At the r²SCAN level, SrCa<sub>3</sub>Rh (space group No. 221) shows a d<sub>NN</sub>(Ca–Rh) of 2.82 Å and a d<sub>NN</sub>(Sr–Ca) of 3.99 Å.
At the r²SCAN level, CaY₂PuN₄ (space group P2/m) shows a volume per atom of 14.8 Å³ per atom.
At the r2SCAN+rVV10 level, KCuGa<sub>2</sub>Cl<sub>8</sub> (space group No. 147) shows a n(K 3p) per atom summed over filled states of 6.0, a normalized first moment of the occupied K 3p projected density of states about the VBM of -14.05 eV, a n(Cu 3d) per atom summed over filled states of 9.9, a normalized first moment of the occupied Cu 3d projected density of states about the VBM of -0.48 eV, a n(Ga 4s) per atom summed over filled states of 0.8 and a normalized first moment of the occupied Ga 4s projected density of states about the VBM of -9.18 eV.
According to HSE06, Ba<sub>2</sub>AgBi (space group No. 123) has a calculated band gap of 0.00 eV.
According to r²SCAN, Ni<sub>2</sub>RhSb (space group No. 119) has a plasma energy ħω_p of 4.73 eV, an rms Fermi velocity ⟨v_F²⟩^(1/2) of 4.11 ×10⁵ m/s, an interconnect figure of merit ρλ of 9.51 ×10⁻¹⁶ Ω m², a lowest free-carrier plasma energy of 3.98 eV, a ħω_p (max) of 5.94 eV and a ρλ along the most favorable axis of 6.15 ×10⁻¹⁶ Ω m².
According to r²SCAN, Y4W2Ge3C3 (space group C2/c) has a N(E<sub>F</sub>) of 0.37 per eV per atom.
At the r2SCAN+rVV10 level, NpCl<sub>4</sub> (space group No. 12) shows an electron m* (∥ b) of 4.9 mₑ and an effective mass m<sub>n</sub>* for electrons 3° away from the a axis of 9.8 mₑ.
According to r2SCAN+rVV10, NaCaBr<sub>3</sub> (space group No. 148) has a shear modulus of 8.8 GPa, a Young's modulus of elasticity of 23.5 GPa, a ν of 0.33, a volumetric mass density of 3.30 g cm⁻³, a modulus of hydrostatic compression of 23.5 GPa and an elastic anisotropy (universal index) of 0.16.
According to r²SCAN, RbCuAm2S4 (space group Cmcm) has a N(E<sub>F</sub>) of 0.61 per eV per atom.
At the r²SCAN level, W<sub>4</sub>B<sub>3</sub> (space group No. 12) shows a n(W 5d) per atom summed over filled states of 4.9, a mean energy of the filled tungsten 5d states measured from the Fermi level of -3.89 eV, a n(B 2p) per atom summed over filled states of 2.6 and a mean energy of the filled boron 2p states measured from the Fermi level of -5.55 eV.
At the r²SCAN level, Ta<sub>2</sub>AlC MAX phase shows an unscreened intraband plasma energy of 5.00 eV, a minimum Drude plasma frequency over polarization directions of 2.48 eV, a lowest plasmon energy of 21.37 eV, an α<sub>s</sub> (opaque sample) of 47 %, a T<sub>vis</sub> of a 10 nm film of 30 % and a bandwidth of hyperbolic dispersion of 0.00 eV.
At the r²SCAN level, KCrP<sub>2</sub>O<sub>5</sub>S<sub>2</sub> (space group No. 5) shows a Cr magnetic moment of 2.45 Bohr magnetons.